DFT results

At the mBEEF level, Al4Co2Mn in R-3m shows a net magnetization of 0.47 μB per atom. At the GGA-PBEsol level, Co4CuPd3 in Immm shows a net magnetization of 1.00 μB per atom. According to r²SCAN, NbO8TiV2 in P2/m (at 7.5 GPa) has a net magnetization of 0.25 μB per atom. At the HSE level, BaCoO6Ta in P312 shows a net magnetization of 0.22 μB per atom. At the HSE level, Cs2MoI3Br3 in P-3m1 shows a net magnetization of 0.22 μB per atom. At the GGA-PBEsol level, CoFe8Pd3 in P2/m shows a net magnetization of 1.98 μB per atom. At the r²SCAN level, pyrochlore O7Ru2Y2 (-0.5% uniaxial strain along [001]) shows a net magnetization of 0.36 μB per atom. According to GGA-PBEsol, F6Re in R-3 (on the lattice of MnF6) has a net magnetization of 0.14 μB per atom. According to HSE06+D3(BJ), FeMnSe2 in P-4m2 (+3% uniaxial strain along [001]) has a net magnetization of 1.75 μB per atom. According to WC, Co4Si in I4/m (spins parallel) has a net magnetization of 0.85 μB per atom. At the HSE level, ScMnF5 in C2/c shows a net magnetization of 0.71 μB per atom. According to r²SCAN, La2MnPt3As4 in P-4m2 (spins alternating (001) planes) has a net magnetization of 0.00 μB per atom.